{"compound": "K4SrAs2", "space_group": "R-3m, no. 166", "method": "r²SCAN+rVV10", "ρ [g/cc]": 2.16, "signed distance to the hull of all other phases (positive above) [meV per atom]": 214, "cohesive energy E_c [eV/atom]": 2.17, "DOS at E_F [per eV per atom]": 0.14}
{"compound": "ordered Mg0.5Zn0.5S", "space_group": "R-3m, no. 166", "method": "r²SCAN+rVV10", "net magnetic moment μ [μ_B/atom]": 0.00}
{"compound": "Th2AlH4", "space_group": "I4/mcm, no. 140", "method": "r2SCAN", "average volume per atom [A^3/atom]": 13.6}
{"compound": "cubic BaF2", "space_group": "Fm-3m", "method": "r²SCAN+U ΔSCF estimate, scaled to measurement", "estimated position of the lowest-energy 4f–5d absorption of divalent europium [eV]": 3.12}
{"compound": "sodium amide", "space_group": "P4222, no. 93", "method": "r2SCAN", "ρ [g/cc]": 1.31, "signed distance to the hull of all other phases (positive above) [meV per atom]": 6, "cohesive energy E_c [eV/atom]": 3.04, "observed": "NaNH2 (orthorhombic, Fddd): density = 1.39 g/cm³"}
{"compound": "ordered In0.2Al0.8As", "space_group": "P21, no. 4", "method": "HSE06", "theoretical band-gap energy [eV]": 2.24}
{"compound": "Cs3Sr2Cl7", "space_group": "I4/mmm, no. 139", "method": "HSE06", "theoretical E_g^dir [eV]": 6.33}
{"compound": "double perovskite La2MgGeO6", "method": "r2SCAN", "enthalpy of formation [eV/atom]": -3.12}
{"compound": "HBO", "space_group": "R32, no. 155", "method": "r2SCAN", "net magnetic moment μ [μ_B/atom]": 0.00}
{"compound": "SnNb3Se3", "space_group": "P63/m", "method": "r2SCAN", "average volume per atom [A^3/atom]": 21.4}
{"compound": "Li5Cu9S9", "space_group": "P3m1, no. 156", "method": "r2SCAN", "enthalpy of formation [eV/atom]": -0.65}
{"compound": "Ni3MoO4(TeO3)2", "space_group": "P212121, no. 19", "method": "r²SCAN+U", "maximum local magnetic moment [μB]": 1.69, "μ_0M_s [T]": 0.00, "E(lowest non-FM order) − E(FM) [meV per magnetic atom]": -3}